First-principles data

Crystal; Space group; Case; Functional; Remark; Result
Li3Ag2; P4/mmm, no. 123; -; DFT (PBEsol); -; density of states within about 0.2 eV of the Fermi level 0.321 states/eV per atom
PdAl2 (111) surface; Fm-3m, no. 225; 17.2 Å thin film; DFT (PBEsol); -; density of states within about 0.2 eV of the Fermi level 0.390 states/eV per atom
RhCo; -; (100)-oriented slab, thickness ≈ 8 Å, indexed as {0001} in the underlying hexagonal cell; DFT (PBEsol); -; "density of states within about 0.2 eV of the Fermi level 1.447 states/eV per atom; spin polarisation near the Fermi level -10.99 %; largest spin moment on one atom 1.902 μB"
NbMo5 (100) surface; P2/m, no. 10; 11.0 Å thin film; r2SCAN meta-GGA; -; density of states within about 0.2 eV of the Fermi level 0.808 states/eV per atom
PdNiSi2 (010) surface; Pmn21, no. 31; 5.4 Å thin film; r2SCAN meta-GGA; -; density of states within about 0.2 eV of the Fermi level 0.632 states/eV per atom
HfSnSe2Te2; Pm, no. 6; 2D form, layer count 1; DFT-LDA; -; density of states within about 0.2 eV of the Fermi level 0.209 states/eV per atom
PdPtTe2; R3m, no. 160; -; DFT (PBEsol); -; "density of states within about 0.2 eV of the Fermi level 0.494 states/eV per atom; mean Fermi velocity 7.959 10⁵ m/s"
HfSn; -; (11-20) film, about 8 Å thick; DFT-LDA; -; density of states within about 0.2 eV of the Fermi level 0.515 states/eV per atom
Mn2Fe3; C2/m, no. 12; -; DFT (PBEsol); -; density of states within about 0.2 eV of the Fermi level 1.615 states/eV per atom
Ti4CN3 (110) surface; P4/mmm, no. 123; 4.2 Å thin film; r2SCAN meta-GGA; -; density of states within about 0.2 eV of the Fermi level 0.467 states/eV per atom
FeB-type TiSi; Pnma; -; DFT (PBEsol); -; density of states within about 0.2 eV of the Fermi level 0.300 states/eV per atom
C40 TaSi2; -; -; DFT (PBE); -; density of states within about 0.2 eV of the Fermi level 0.338 states/eV per atom
Sn; P63/mmc, no. 194; -; RPBE; doubtful; density of states within about 0.2 eV of the Fermi level 0.041 states/eV per atom
NiPt; -; (110) film, about 8 Å thick ({100} on the underlying cubic axes), with Au for the outermost Pt; DFT (PBEsol); -; "density of states within about 0.2 eV of the Fermi level 1.446 states/eV per atom; spin polarisation near the Fermi level -59.27 %; largest spin moment on one atom 0.678 μB"
hcp Ag; P63/mmc; (0001) surface, 4.7 Å film; MS2; -; density of states within about 0.2 eV of the Fermi level 0.299 states/eV per atom
TaC; F-43m, no. 216; -; DFT (PBEsol); -; "density of states within about 0.2 eV of the Fermi level 0.362 states/eV per atom; mean Fermi velocity 6.941 10⁵ m/s"
CsCl-type HfRu (110) surface; -; 13.6 Å thin film; DFT-LDA; -; density of states within about 0.2 eV of the Fermi level 0.539 states/eV per atom
PdTe2; -; (10-10)-oriented slab, ~10 Å thick, outermost Te replaced by S; DFT (PBE); -; density of states within about 0.2 eV of the Fermi level 0.366 states/eV per atom
C54 TiSi2; -; -; PW91; -; density of states within about 0.2 eV of the Fermi level 0.364 states/eV per atom
IrCuAl4; I422; (100) surface, 9.1 Å film; DFT (PBE); -; density of states within about 0.2 eV of the Fermi level 0.385 states/eV per atom
WMo6; C2/m, no. 12; -; RPBE; -; density of states within about 0.2 eV of the Fermi level 0.609 states/eV per atom
NbMo2 (0001) surface; P-3m1, no. 164; 14.0 Å thin film; DFT (PBE); -; density of states within about 0.2 eV of the Fermi level 0.819 states/eV per atom
TiMoSi4 (110) surface; F222, no. 22; 8.2 Å thin film; DFT (PBEsol); -; density of states within about 0.2 eV of the Fermi level 0.500 states/eV per atom
Hf3S2Se2Te2; C2/m, no. 12; -; r2SCAN meta-GGA; -; density of states within about 0.2 eV of the Fermi level 0.090 states/eV per atom